SiO2 (I-42d), C on O's site / r²SCAN with HSE06 band edges / no. of unpaired e⁻ (charge +2): 0.00 / no. of unpaired e⁻ (charge +1): 1 / no. of unpaired e⁻ (charge 0): 2 / no. of unpaired e⁻ (charge -1): 1 / no. of unpaired e⁻ (charge -2): 0.00
Mg2TeSe (Cm), N on Se's site, site 2a at 0.18 0 0.05 / r²SCAN+rVV10 with HSE06 band edges (remark: further charges may be stable) / no. of unpaired e⁻ (charge 0): 1 / no. of unpaired e⁻ (charge -1): 0.00
tetragonal Cu2ZnSnS4 (CZTS) (No. 82), tin vacancy / r²SCAN with HSE06 band edges / no. of unpaired e⁻ (charge +2): 0.00 / no. of unpaired e⁻ (charge +1): 1 / no. of unpaired e⁻ (charge 0): 0.00 / no. of unpaired e⁻ (charge -2): 2
wurtzite MgSe (P63mc), V on Mg's site / r²SCAN+rVV10 with HSE06 band edges / no. of unpaired e⁻ (charge +2): 1 / no. of unpaired e⁻ (charge +1): 2 / no. of unpaired e⁻ (charge 0): 3
monoclinic LiBa2ReN4 (No. 11), rhenium vacancy / r²SCAN with HSE06 band edges / no. of unpaired e⁻ (charge +3): 2 / no. of unpaired e⁻ (charge +2): 1 / no. of unpaired e⁻ (charge +1): 0.00
rhombohedral Na3Ag3W2O6F6 (No. 148), sodium vacancy, on the 3a site, fractional coordinates 0, 0, 0 / r²SCAN with HSE06 band edges (remark: further charges may be stable) / no. of unpaired e⁻ (charge 0): 1 / no. of unpaired e⁻ (charge -1): 0.00
monoclinic InGa2Te3 (No. 12), arsenic replacing tellurium, 4i site at (0.16, 0, 0.69) / r²SCAN+rVV10 with HSE06 band edges / no. of unpaired e⁻ (charge 0): 1 / no. of unpaired e⁻ (charge -1): 0.00
Tc3Se4I (P21/c), Tc vacancy, site 4e at 0.04 0.06 0.66 / r²SCAN+rVV10 with HSE06 band edges (remark: further charges may be stable) / no. of unpaired e⁻ (charge +1): 0.00 / no. of unpaired e⁻ (charge 0): 1
Bi10Mo3O24 (C2), Nb on Mo's site, site 4c at 0.13 0.96 0.93 / r²SCAN with HSE06 band edges / no. of unpaired e⁻ (charge +1): 0.00 / no. of unpaired e⁻ (charge 0): 1 / no. of unpaired e⁻ (charge -1): 0.00
cubic Sc2O3 (Ia-3), interstitial O / r²SCAN with HSE06 band edges / no. of unpaired e⁻ (charge +2): 0.00 / no. of unpaired e⁻ (charge +1): 1 / no. of unpaired e⁻ (charge 0): 0.00 / no. of unpaired e⁻ (charge -2): 0.00
Hf2RhIrAs2 (Pm), O on As's site, site 1a at 0.88 0 0.63 / r²SCAN with HSE06 band edges (remark: further charges may be stable) / no. of unpaired e⁻ (charge 0): 1 / no. of unpaired e⁻ (charge -1): 0.00
tetragonal ordered Mg0.5Cd0.5Se (No. 115), vanadium replacing magnesium / r²SCAN+rVV10 with HSE06 band edges / no. of unpaired e⁻ (charge +1): 2 / no. of unpaired e⁻ (charge 0): 3
cubic ordered Mg0.25Cd0.75S (No. 215), cadmium vacancy / r²SCAN+rVV10 with HSE06 band edges (remark: further charges may be stable) / no. of unpaired e⁻ (charge +4): 0.00 / no. of unpaired e⁻ (charge +2): 0.00 / no. of unpaired e⁻ (charge -1): 1 / no. of unpaired e⁻ (charge -2): 0.00
orthorhombic Ca3AlP3 (No. 62), magnesium replacing aluminum / r²SCAN with HSE06 band edges (remark: further charges may be stable) / no. of unpaired e⁻ (charge 0): 1 / no. of unpaired e⁻ (charge -1): 0.00
tetragonal CuHg2AlS4 (No. 82), copper antisite on the aluminum site / r²SCAN with HSE06 band edges / no. of unpaired e⁻ (charge 0): 2 / no. of unpaired e⁻ (charge -1): 1 / no. of unpaired e⁻ (charge -2): 0.00
Zn2VN3 (Cmc21), O on N's site, site 8b at 0.15 0.18 0.39 / r²SCAN with HSE06 band edges (remark: further charges may be stable) / no. of unpaired e⁻ (charge +1): 0.00 / no. of unpaired e⁻ (charge 0): 1